Calculated properties

## Ba2In2O5 (P4/mmm, tetragonal)
r2SCAN results
formation energy from the elements: -2.27 eV/atom

## WTiZrSnS8 (P-1, triclinic)
r2SCAN+D3(BJ)-ATM results
theoretical Eg: 0.00 eV

## Ba2SrMgZn2Se6 (C2/m, monoclinic)
PET-OMat-S (machine-learned potential) results
bulk modulus B0: 31 GPa

## Ca3As2P (P-62m, hexagonal), +1.5% strain along [0001], no Poisson relaxation
HSE06 results
theoretical Eg^dir: 1.662 eV
total energy per atom referenced to zero strain: 1.868 meV/atom
uniaxial tensile stress (negative in compression): 1.538 GPa

## Al4CS4 (Cmc21, orthorhombic)
HSE06 results
D_calc: 2.316 g/cm^3
mean nearest-neighbor separation: 2.100 Å
a: 6.790 Å
cell length b: 10.09 Å
unit cell dimension c: 10.39 Å
average distance from S to its 3 nearest neighbors: 2.296 Å

## La2PdCuGe2 (P-6m2)
LDA results
electronic DOS in a window of about ±0.2 eV centered on the Fermi energy: 0.596 states/eV per atom

## ScCu2YO4 (P-3m1, trigonal)
DD-RSH-CAM results
theoretical Eg: 4.80 eV

## MgBeSi2As4 (I-4, tetragonal)
TM results
remark: doubtful: it includes the strain energy of another functional's geometry
formation energy from the elements: -0.20 eV/atom

## TaPd2Ni (P4/mmm, tetragonal), -3.6% equibiaxial strain in (001)
PBEsol results
atomic volume: 13.6 A^3/atom

## MgPb3S4 (C2/m)
r2SCAN+rVV10+SOC results
formation energy from the elements: -0.86 eV/atom

## NaLiSn2F6 (R3, rhombohedral)
PET-MAD-S 1.6 (machine-learned potential) results
Hill shear modulus: 8.69 GPa
polycrystalline Young's modulus (Hill): 22.77 GPa
elastic modulus C11: 44.05 GPa
elastic modulus C12: 24.87 GPa
elastic modulus C13: 7.49 GPa
elastic modulus C33: 25.74 GPa

## TaCoGe (P4/nmm, tetragonal), [001] axis strained uniaxially by +1.5%
r2SCAN results
lowest optical-branch frequency at the BZ center (negative for an imaginary mode): 90.70 1/cm

## Li2TiCl6 (R-3, rhombohedral)
SG4 results
remark: doubtful
average electron effective mass: 3.33 m_0

## GaCl2Br (C2/m, monoclinic)
rVV10 results
remark: without LO-TO splitting
top zone-centre optical mode: 403 1/cm

## Be2SSe (I-42d, tetragonal), under 12 GPa pressure
r2SCAN results
remark: without LO-TO splitting
top zone-centre optical mode: 711 1/cm

## Mg4ZnO5 (C2/m, monoclinic)
PBEsol results
remark: without LO-TO splitting
top zone-centre optical mode: 578 1/cm

## Ta3Co2In3 (P-62m, hexagonal)
PBEsol results
elastic modulus C13: 132.3 GPa
elastic modulus C33: 240.6 GPa
elastic modulus C44: 91.71 GPa
highest spin magnetic moment among all atomic sites: 0.731 Bohr magnetons
VRH Poisson's ratio: 0.304
longitudinal sound speed in the polycrystalline material: 4.649 km/s

## BaIn2Sb (P4mm, tetragonal)
r2SCAN results
a: 4.594 Å
unit cell dimension c: 6.444 Å
D_calc: 5.967 g/cm^3
mean nearest-neighbor separation: 3.227 Å

## TiCu3S4 (P-43m, cubic)
MACE-MPA-0 (machine-learned potential) results
lowest optical-branch frequency at the BZ center (negative for an imaginary mode): 81.64 1/cm

## In5SnBiSb2Te (P1, triclinic)
BEEF-vdW results
formation energy from the elements: -0.09 eV/atom

## AgCuAlTe3 (P1, triclinic), same cell size and shape as AgMnAlTe3
HSE06 results
theoretical Eg: 0.00 eV

## Ta2HfC3 (Immm, orthorhombic)
r2SCAN results
electron-phonon coupling strength λ: 0.669
conduction-electron mean free path at 300 K: 5.348 nm

## RbRaF6 (Pm-3, cubic), [001] axis strained uniaxially by -2%
r2SCAN results
electronic DOS in a window of about ±0.2 eV centered on the Fermi energy: 1.320 states/eV per atom
total energy per atom referenced to zero strain: 0.439 meV/atom
uniaxial tensile stress (negative in compression): -0.434 GPa

## MgPb4Se4S (Immm, orthorhombic)
PET-MAD-S 1.6 (machine-learned potential) results
formation energy from the elements: -0.82 eV/atom